We ran ωB97X-D3(BJ) on gaseous MoO2F⁺ (singlet, cation of: fluorodioxomolybdenum) and found that its stockholder (Hirshfeld) charge on Mo is 1.46 e, its Hirshfeld charge q(O) per atom is -0.16 e and its stockholder (Hirshfeld) charge on F is -0.14 e.
When gaseous Mo(EtCp)2H2⁺ (doublet, cation of: bis(ethylcyclopentadienyl)dihydridomolybdenum) is calculated with ωB97X-D3(BJ), the stockholder (Hirshfeld) charge on Mo is 0.52 e, the Hirshfeld charge on each ethylcyclopentadienyl ligand is 0.29 e, the Hirshfeld charge on each terminal H atom bonded to the central Mo is -0.05 e, the Hirshfeld spin on Mo is 0.85, the Hirshfeld spin population on each ethylcyclopentadienyl ligand is 0.07 and the Hirshfeld spin population on each terminal H atom bonded to the central Mo is 0.01.
When gaseous Mo(CO)(PMe3)⁺ (sextet, cation of: carbonyl(trimethylphosphine)molybdenum) is calculated with ωB97X-D3(BJ), the stockholder (Hirshfeld) charge on Mo is 0.40 e, the Hirshfeld charge of the carbonyl ligand is 0.16 e, the Hirshfeld charge on the trimethylphosphine ligand is 0.45 e, the Hirshfeld spin on Mo is 4.62, the Hirshfeld spin population on the carbonyl ligand is 0.24 and the Hirshfeld α − β electron population of the P(CH₃)₃ ligand is 0.15.
When gaseous MoMeF5 (name: pentafluoro(methyl)molybdenum) is calculated with ωB97X-D3(BJ), the stockholder (Hirshfeld) charge on Mo is 1.07 e, the Hirshfeld partial charge on the methyl (Me) ligand is -0.02 e, the lowest Hirshfeld partial charge on any F atom is -0.22 e and the highest Hirshfeld charge on any F atom is -0.20 e.
We ran ωB97X-D3(BJ) on gaseous MoF4Cl2 (name: dichlorotetrafluoromolybdenum) and found that its stockholder (Hirshfeld) charge on Mo is 0.99 e, its Hirshfeld charge q(F) per atom is -0.19 e and its Hirshfeld charge q(Cl) per atom is -0.11 e.
When gaseous MoCp2(OMe) (name: bis(cyclopentadienyl)(methoxo)molybdenum) is calculated with ωB97X-D3(BJ), the stockholder (Hirshfeld) charge on Mo is 0.47 e, the Hirshfeld group charge q(Cp) per ligand is -0.08 e, the Hirshfeld charge of the OMe group is -0.31 e, the Hirshfeld spin on Mo is 0.74, the Hirshfeld spin population on each cyclopentadienyl ligand is 0.10 and the Hirshfeld spin population on the methoxo ligand is 0.07.
We ran ωB97X-D3(BJ) on gaseous MoCl2(CO)⁺ (quartet, cation of: carbonyldichloromolybdenum) and found that its stockholder (Hirshfeld) charge on Mo is 0.82 e, its Hirshfeld charge q(Cl) per atom is -0.03 e, its Hirshfeld charge of the carbonyl ligand is 0.25 e, its Hirshfeld spin on Mo is 2.47, its Hirshfeld spin population ρ_spin of each Cl is 0.18 and its Hirshfeld spin population on the carbonyl ligand is 0.18.
We ran ωB97X-D3(BJ) on gaseous MoEtCl3⁺ (doublet, rearranged, cation of: trichloro(ethyl)molybdenum) and found that its stockholder (Hirshfeld) charge on Mo is 0.76 e, its lowest Hirshfeld partial charge on any Cl atom is -0.01 e, its highest Hirshfeld charge on any Cl atom is 0.02 e, its Hirshfeld spin on Mo is 0.77, its minimum Hirshfeld spin population on any Cl atom is 0.05 and its maximum Hirshfeld spin population on a single Cl atom is 0.08.